Calculated properties

According to PET-OMat-S (machine-learned potential), ZrTaAlC (P3̄m1) (remark: without LO-TO splitting) has a maximum zone-center phonon frequency (no LO-TO splitting) of 636 1/cm.
According to GGA-PBE, cubic PbTiO3 (Pm-3m) (at 16 GPa) (remark: without LO-TO splitting) has a maximum zone-center phonon frequency (no LO-TO splitting) of 547 1/cm. In the lab, PbTiO3 (tetragonal, P4mm) at ambient pressure shows a highest zone-centre phonon of 794 cm⁻¹ (single crystal, A1(LO3) mode, Raman).